First-principles data

Ga5In2As5Sb2 (space group Cm), neutral Ga self-interstitial, 42-atom cell, chemical potentials of the pure elements by MS-PBEl (remark: doubtful: it includes the strain energy of another functional's geometry) → formation energy 1.86 eV
Fe2NiAs (space group I4/mmm), (100) surface, 7.0 Å film by TM → work function 4.43 eV
Al6RhIr5 (space group Cmmm) by BLYP → computed band gap 0.00 eV
Zn2Cd3SeTe4 (010) surface (space group Imm2), slab thickness = 8.8 Å by HISS → computed smallest direct gap 2.389 eV
Ga2InP2Sb (space group Imm2) by PBEsol → volume 24.4 Å³ per atom
SnIn2Ni6Sb (space group Pmm2) by OFR2 → density of states within about 0.4 eV of the Fermi level 0.620 states/eV per atom
Au4RuSc5 (space group P4/mmm), Lu substituting for Sc (site 1 of 3), dopant: Lu, 10% by r2SCAN → lattice constant a 3.339 Å, lattice constant c 16.98 Å, mean distance from the doped site to its 8 nearest neighbours 2.971 Å, change in volume per atom 1.057 %
AgK4Cl5 (space group I4) by PET-MAD-S 1.6 (machine-learned potential) → bulk modulus 21 GPa
RhTi5 (space group P4/mmm) by r2SCAN → density of states within about 0.4 eV of the Fermi level 1.186 states/eV per atom
AgCuB2C8N8 (space group F-43m) by revTPSS (remark: doubtful) → hole mass (harmonic mean over directions) 6.210 m_e
NbZr2Hf2N5 (space group I4mm) by vdW-DF3-opt1 → density of states within about 0.2 eV of the Fermi level 0.304 states/eV per atom
Si3CSn2 (space group Cm), neutral Si vacancy (site 3 of 3), 36-atom cell by HSE06 → density of states within about 0.4 eV of the Fermi level 0.162 states/eV per atom
NbNi3 (space group P63/mmc) by r2SCAN → lattice constant a 5.092 Å, lattice constant c 4.287 Å, density 9.281 g/cm³, mean distance to the nearest neighbour 2.498 Å, shortest distance between two atoms 2.482 Å
wurtzstannite SnZnCu2S4, In substituting for Zn, 1/4 substitution by LDA (remark: doubtful: it includes the strain energy of another functional's geometry) → substitution energy 1.10 eV
Ga2Rh3Mn (11-20) surface (space group P-3m1), slab thickness = 8.5 Å by HSEsol → magnetic moment 0.83 μB per atom
Zr2Hf3CN4 (110) surface (space group I4mm), slab thickness = 4.5 Å by HSE06 → computed band gap 0.00 eV
BiInRh (space group F-43m), Fe substituting for Rh, 1/8 substitution by LDA (remark: doubtful: it includes the strain energy of another functional's geometry) → substitution energy 1.70 eV
CuMo3 (space group Pm-3n) by GAM → bulk modulus 224 GPa
Sc5AsSe4 (space group Immm), neutral Se-on-Sc antisite (site 2 of 3), 30-atom cell by PBEsol → density of states within about 0.4 eV of the Fermi level 0.405 states/eV per atom
antiperovskite SnCa3O (space group Pm-3m), Bi substituting for Sn, dopant: Bi, 12.5% by r²SCAN+D3(BJ)-ATM (remark: doubtful) → net spin moment of the cell 0.497 μB, largest spin moment on one atom 0.009 μB
Ca2TeCl2 (space group P-3m1) by vdW-DF3-opt2 → bulk modulus 39 GPa
AgHgSBr (space group Pmma), As substituting for S, 1 in 8 by r²SCAN+SOC (remark: doubtful: it includes the strain energy of another functional's geometry) → substitution energy 1.31 eV
ordered Mo0.5W0.5O3 (space group P4mm), neutral vacancy on the Mo sublattice, periodic cell with 32 atoms by r2SCAN (remark: doubtful: the moment doesn't fit the electron count, so bands are partly filled on this k-mesh) → computed widest gap near the Fermi level 1.270 eV, computed gap between filled and empty levels 0.000 eV
CdPb3SSe3 (space group Imm2) by optB86b-vdW → computed smallest direct gap 1.106 eV
GaNiPt2 (space group P4/mmm), Pd substituting for Pt, 1/16 substitution by LDA (remark: doubtful: it includes the strain energy of another functional's geometry) → substitution energy 0.17 eV
Co2PtPdGe2 (space group P4mm), Al substituting for Ge (next to 4 Co, 1 Pd and 4 Pt), 1/8 substitution by HSE12s → density of states within about 0.4 eV of the Fermi level 0.229 states/eV per atom, spin polarisation near the Fermi level 10.59 %, net spin moment of the cell 12.16 μB, largest spin moment on one atom 1.755 μB
Pb3SnS4 (space group C2/m), (010) surface, 8.3 Å film by r2SCAN → electron affinity 3.21 eV
SnCd2Pb4Te7 (space group Cm), Ag substituting for Pb (site 2 of 4), 1/12 substitution by PBEsol → lattice constant a 7.640 Å, lattice constant b 4.423 Å, lattice constant c 25.46 Å, mean distance from the doped site to its 6 nearest neighbours 3.028 Å, change in volume per atom -1.874 %
ordered Ga0.8Al0.2N (space group Imm2), O substituting for N (next to 4 Ga), 1/25 substitution by r²SCAN+D3(BJ)-ATM (remark: doubtful: it includes the strain energy of another functional's geometry) → substitution energy -0.50 eV
Ga3Al5P4As4 (space group Cm) by PBEsol → hole mass (harmonic mean over directions) 0.312 m_e, shear modulus (Hill average) 40.91 GPa, Young's modulus (Hill average) 103.0 GPa, highest zone-centre vibration of the computed cell 420.1 cm⁻¹, energy of mixing from Ga2PAs and Al2PAs in the P21/m structure -8.412 meV/atom, Poisson's ratio (Hill average) 0.259
PtNi3La2Ge4 (space group C222) by r2SCAN → lattice constant a 5.965 Å, lattice constant b 5.974 Å, lattice constant c 9.876 Å
Sr2SbBr (space group I41/amd), (101) surface, 11.6 Å film by LDA → computed band gap 1.22 eV